Computed values

1. AcN [P63mc]: r2SCAN+rVV10 lowest principal piezoelectric d coefficient (E ∥ polar axis) -25.4 pC/N, maximum thickness-shear electromechanical coupling coefficient k² 29.4 %, largest transverse piezoelectric stress coefficient e31,f of a film clamped in plane 1.70 C m⁻², maximum piezoelectric energy-harvesting FOM (e31,f)²/(ε_0ε_r) 16.7 GPa